Calculations on the (111) surface of Fe3Te4 (Fd-3m) with DFT-r2SCAN yield a surface energy of 0.12 J/m^2.
Calculations on the (0001) facet of Al2V4O9 (P-3c1) with DFT-r2SCAN yield a surface energy of 1.72 J/m^2.
Calculations on the (211) facet of Ca3Cu4Zn4 (I-43m) with DFT-r2SCAN yield a surface energy of 1.07 J/m^2.
With DFT-r2SCAN, we obtain for the (110) facet of ZrAl2Ge (I4/mmm) a surface energy of 1.29 J/m^2.
Calculations on the (001) facet of CsRbCd2BrCl5 (Pmc2_1) with r2SCAN+rVV10 yield a surface energy of 0.33 J/m^2.
Calculations on the (101) facet of Pt3Si (Pnma) with DFT-r2SCAN yield a surface energy of 1.65 J/m^2.
With r2SCAN+rVV10, we obtain for the (001) surface of TiTaV2O9I (P4/n) a surface energy of 0.24 J/m^2.
Calculations on the (0001) facet of CsSc2ThAsTe3 (R3m) with DFT-r2SCAN yield a surface energy of 0.35 J/m^2.
With DFT-r2SCAN, we obtain for the (001) facet of Sc3AsS3 (P4_1) a surface energy of 0.63 J/m^2.
With DFT-r2SCAN, we obtain for the (11-20) surface of Co3Ga (P63/mmc) a surface energy of 1.71 J/m^2.
Calculations on the (1-10) facet of Li2SrBr4 (P-1) with DFT-r2SCAN yield a surface energy of 0.15 J/m^2.
Calculations on the (201) facet of CaCu4Zn5In2 (P4/mbm) with DFT-r2SCAN yield a surface energy of 1.16 J/m^2.
Calculations on the (016) facet of NbPt (Pmmm) with DFT-r2SCAN yield a surface energy of 2.02 J/m^2.
Calculations on the (01-12) facet of LaPaO4 (R-3m) with DFT-PBEsol yield a surface energy of 0.79 J/m^2.
With DFT-r2SCAN, we obtain for the (100) facet of Sc2Nb2F13 (P-1) a surface energy of 0.65 J/m^2.
Calculations on the (0001) facet of BiCdSbO6 (P312) with DFT-r2SCAN (remark: may be polar) yield a surface energy of 1.27 J/m^2.
Calculations on the (001) facet of Ba2ScIr2O2 (I4/mmm) with DFT-r2SCAN yield a surface energy of 0.22 J/m^2.
Calculations on the (112) facet of Nb3Ni2Si (Imma) (spin-paired calculation) with DFT-r2SCAN yield a surface energy of 2.46 J/m^2.
Calculations on the (100) facet of Cu3Ge2Ta2O12 (Pn-3) with r2SCAN+U (remark: may be polar) yield a surface energy of 1.48 J/m^2.
With DFT-r2SCAN, we obtain for the (111) facet of LiCaMgSiN3 (C2/m) a surface energy of 1.35 J/m^2.
With DFT-r2SCAN, we obtain for the (111) facet of Na4TiO4 (Cmcm) a surface energy of 0.60 J/m^2.
Calculations on the (20-1) surface of NiCu3Ga (Cm) (no spin) with DFT-r2SCAN yield a surface energy of 1.71 J/m^2.
With optB88-vdW, we obtain for the (001) facet of Ta5S2 (I4/mmm) a surface energy of 0.32 J/m^2.
Calculations on the (211) facet of HoPd2Ge (Pnma) with DFT-r2SCAN yield a surface energy of 1.35 J/m^2.
Calculations on the (110) facet of Co2BeSi (Fm-3m) with DFT-r2SCAN yield a surface energy of 2.46 J/m^2.
Calculations on the (11-20) facet of BAs (P6_3mc) with DFT-r2SCAN yield a surface energy of 1.46 J/m^2.
With DFT-r2SCAN, we obtain for the (10-12) surface of NdBN3H3 (P63/m) a surface energy of 0.79 J/m^2.
Calculations on the (011) facet of CdSn3O7 (P-1) with DFT-r2SCAN yield a surface energy of 1.15 J/m^2.
Calculations on the (103) surface of AgCuCdSiSe4 (I-4) with DFT-r2SCAN yield a surface energy of 0.38 J/m^2.
With DFT-r2SCAN, we obtain for the (10-12) facet of K3Pd8Hg (P6_3/mmc) a surface energy of 0.88 J/m^2.
Calculations on the (0001) facet of NbMoNi6 (P-6m2) (spin-paired calculation) with DFT-r2SCAN yield a surface energy of 2.30 J/m^2.
Calculations on the (010) facet of RbReO4 (Pnma) with r2SCAN+rVV10 yield a surface energy of 0.25 J/m^2.